First-principles data

| compound | space group | method | magnetic moment [μB/atom] |
|---|---|---|---|
| PbSn6GeS8 | R3, No. 146 | optB88-vdW | 0.00 |